| Compound | System | Theory | Remark | Result |
|---|---|---|---|---|
| amorphous InGaZnO<sub>4</sub> with a low mass density of 5.53 g cm⁻³ | O atom (bonded to 1 In, 1 Ga and 2 Zn; 3.28 Å from the defect) at an O vacancy (charge 0; the missing O was bonded to 3 In; nearest metals In at 1.8 Å, In at 2.3 Å, In at 2.3 Å, Ga at 3.6 Å and Zn at 3.6 Å) | LAK on r2SCAN geometries | such values missed their lab check; a learned potential made the glass; the sign means little, as η is near 1 | C_Q(¹⁷O) 1.89 MHz |
| amorphous In-Ga-Zn oxide (In:Ga:Zn = 10:1:1) | O atom (bonded to 2 In and 1 Zn at 1.99 to 2.05 Å), defect-free, quenched sample 2 | LAK on r2SCAN geometries | such values missed their lab check; a learned potential made the glass | C_Q(¹⁷O) 4.24 MHz |
| glassy Ga<sub>2</sub>O<sub>3</sub> | O atom (bonded to 3 Ga; 3.24 Å from the defect) at interstitial H (charge -1; as a hydroxyl; nearest metals Ga at 2.6 Å, Ga at 2.6 Å, Ga at 2.8 Å, Ga at 2.8 Å and Ga at 2.9 Å) | LAK on r2SCAN geometries | such values missed their lab check; a learned potential made the glass; metals trap two of the electrons, and in HSE06 such forms are almost never as stable as charge +1 | C_Q(¹⁷O) 5.22 MHz |
| glassy In<sub>2</sub>O<sub>3</sub> | O atom (bonded to 4 In at 2.09 to 2.22 Å), melt-quench model no. 4, without defects | HSE06 on r2SCAN geometries | such values missed their lab check; a learned potential made the glass | C_Q(¹⁷O) 2.96 MHz |
| a-In–Ga–Zn–O with cation ratio In:Ga:Zn = 1:1:4 | O atom (bonded to 1 Ga and 2 Zn; 3.74 Å from the defect) at interstitial H (charge +1; as a hydroxyl; nearest metals Ga at 2.5 Å, Zn at 2.5 Å, Zn at 2.6 Å, Zn at 2.7 Å and In at 2.8 Å) | r2SCAN | such values missed their lab check; a learned potential made the glass | C_Q(¹⁷O) 5.06 MHz; electric-field-gradient (EFG) asymmetry η 0.56 |
| a-In–Ga–Zn–O with cation ratio In:Ga:Zn = 3:1:2 | O atom (bonded to 1 In and 2 Ga; 2.75 Å from the defect) at an O vacancy holding one H (charge +1; as H on metal; the missing O was bonded to 2 In and 1 Ga; nearest metals Ga at 1.8 Å, In at 2.2 Å, In at 2.4 Å, Ga at 3.4 Å and Zn at 3.5 Å) | r2SCAN | such values missed their lab check; a learned potential made the glass | C_Q(¹⁷O) 4.38 MHz; electric-field-gradient (EFG) asymmetry η 0.18 |
| non-crystalline In-Ga oxide of metal composition In:Ga = 3:1 | O atom (bonded to 3 In and 1 Ga; 3.67 Å from the defect) at interstitial H (charge -1; as a hydroxyl; nearest metals In at 2.6 Å, In at 2.7 Å, In at 2.8 Å, In at 2.9 Å and In at 3.1 Å) | HSE06 on r2SCAN geometries | such values missed their lab check; a learned potential made the glass; it may ionize in a larger cell; metals trap two of the electrons, and in HSE06 such forms are almost never as stable as charge +1 | C_Q(¹⁷O) 3.52 MHz |
| non-crystalline In-Ga oxide of metal composition In:Ga = 2:1 | O atom (bonded to 2 In and 1 Ga; 3.44 Å from the defect) at interstitial H (charge -1; as a hydroxyl; nearest metals In at 2.4 Å, In at 2.5 Å, In at 2.6 Å, Ga at 2.8 Å and In at 3.1 Å) | r2SCAN | such values missed their lab check; a learned potential made the glass; the structure isn't a minimum in HSE06; it may ionize in a larger cell; metals trap two of the electrons, and in HSE06 such forms are almost never as stable as charge +1 | C_Q(¹⁷O) 3.06 MHz; electric-field-gradient (EFG) asymmetry η 0.23 |
| amorphous In-Ga-Zn oxide (In:Ga:Zn = 2:1:2) | O atom (bonded to 1 In, 1 Ga and 2 Zn at 1.93 to 2.13 Å), defect-free, quenched sample 2 | r2SCAN | such values missed their lab check; a learned potential made the glass | C_Q(¹⁷O) 0.95 MHz; electric-field-gradient (EFG) asymmetry η 0.66 |
| a-In–Ga–Zn–O with cation ratio In:Ga:Zn = 2:1:1 | O atom (bonded to 3 In and 1 Zn; 3.50 Å from the defect) at interstitial H (charge -1; as H on metal; nearest metals Zn at 1.6 Å, Ga at 1.8 Å, In at 3.0 Å, In at 3.2 Å and Zn at 3.3 Å) | HSE06 on r2SCAN geometries | such values missed their lab check; a learned potential made the glass; usually not the lowest form at this charge; the sign means little, as η is near 1 | C_Q(¹⁷O) 1.91 MHz |
| a-In–Ga–Zn–O with cation ratio In:Ga:Zn = 1:3:2 | O atom (bonded to 2 Ga and 1 Zn; 2.86 Å from the defect) at interstitial H (charge +1; as a hydroxyl; nearest metals Ga at 2.5 Å, In at 2.6 Å, Zn at 2.7 Å, Ga at 2.9 Å and Ga at 3.3 Å) | HSE06 on r2SCAN geometries | such values missed their lab check; a learned potential made the glass | C_Q(¹⁷O) 6.15 MHz |
| amorphous In-Ga-Zn oxide (In:Ga:Zn = 2:2:1) | O atom (bonded to 3 In and 1 Ga; 3.86 Å from the defect) at interstitial H (charge -1; as a hydroxyl; nearest metals Ga at 2.4 Å, In at 2.6 Å, In at 2.7 Å, In at 3.2 Å and In at 3.2 Å) | r2SCAN | such values missed their lab check; a learned potential made the glass; metals trap two of the electrons, and in HSE06 such forms are almost never as stable as charge +1; includes a lasting rearrangement of the glass | C_Q(¹⁷O) 2.78 MHz; electric-field-gradient (EFG) asymmetry η 0.59 |
| a-In–Ga–Zn–O with cation ratio In:Ga:Zn = 1:2:1 | O atom (bonded to 2 Ga and 1 Zn; 2.96 Å from the defect) at an O vacancy holding two H (charge 0; as two H on metals; the missing O was bonded to 1 Ga and 3 Zn; nearest metals Zn at 1.7 Å, Zn at 1.9 Å, Zn at 1.9 Å, Ga at 2.4 Å and In at 3.5 Å) | LAK on r2SCAN geometries | such values missed their lab check; a learned potential made the glass; includes a lasting rearrangement of the glass | C_Q(¹⁷O) 5.04 MHz |
| a-In–Ga–Zn–O with cation ratio In:Ga:Zn = 1:1:2 | O atom (bonded to 2 Ga and 1 Zn; 3.53 Å from the defect) at an O vacancy (charge 0; the missing O was bonded to 2 Ga and 1 Zn; nearest metals Ga at 1.5 Å, Ga at 1.8 Å, Ga at 3.2 Å, Zn at 3.3 Å and Zn at 3.4 Å) | HSE06 on r2SCAN geometries | such values missed their lab check; a learned potential made the glass; includes a lasting rearrangement of the glass | C_Q(¹⁷O) 6.68 MHz |
| a-In–Ga–Zn–O with cation ratio In:Ga:Zn = 1:4:1 | O atom (bonded to 1 In and 2 Ga; 3.56 Å from the defect) at an O vacancy holding two H (charge +2; as one H on metal and a hydroxyl; the missing O was bonded to 3 Ga; nearest metals Ga at 1.8 Å, Ga at 2.4 Å, Ga at 2.8 Å, Ga at 2.9 Å and Ga at 3.1 Å) | LAK on r2SCAN geometries | such values missed their lab check; a learned potential made the glass | C_Q(¹⁷O) 3.31 MHz |